First-principles data

According to DFT (PBE), BaSr2ZrTi2O9 (P-3m1) (remark: doubtful: it includes the strain energy of another functional's geometry) has an energy of mixing from Ba3ZrTi2O9 and Sr3ZrTi2O9 in the P-3m1 structure of 4.637 meV/atom.